Compound; Symmetry; Case; Theory; Thermopower at room temperature for a doping level of 1e+18 cm⁻³ [μV/K]; Thermopower at room temperature for a doping level of 1e+19 cm⁻³ [μV/K]; Thermopower at room temperature for a doping level of 1e+20 cm⁻³ [μV/K]; Thermopower at room temperature for a doping level of 1e+21 cm⁻³ [μV/K]
RbSb2; C2/m; electrons; HSE06 + SOC; -444; -266; -134; -48
Ca3ZnON2; P4/mmm; positive charge carriers (holes); HSE06 + SOC; 556; 360; 182; 46
PbZrO3; Pba2; conduction-band electrons; HSE06 + SOC; -468; -275; -109; -27
In3GaP4; P-43m; holes; r2SCAN + SOC; 530; 336; 165; 48